First-principles data

1. unsupported (112) thin film of I41/amd anatase TiO2 with a thickness of 8 metal-atom layers, bare surfaces: one-shot HSE06 on r²SCAN+rVV10 orbitals and geometries (remark: not checked against measurements; these methods wrongly put other TiO2 phases below rutile) energy relative to bulk rutile (P42/mnm) 104.8 meV per cation, parent-crystal energy referenced to the bulk P42/mnm rutile phase -90.5 meV per cation